Calculated properties

orthorhombic TiPr<sub>2</sub>O<sub>5</sub> [Pnma, no. 62] was studied in r2SCAN shifted to the HSE06 gap, where its refractive index along the a axis at 589 nm equals 2.03, its refractive index along the b axis at 589 nm equals 2.02 and its refractive index at 589 nm for light polarized along c equals 2.04.
orthorhombic Sn<sub>2</sub>InS<sub>4</sub> [Cmmm, no. 65] was studied in r²SCAN, where its hyperbolic bandwidth equals 0.03 eV and its mean interband ε″ (800–2500 nm) equals 1.3.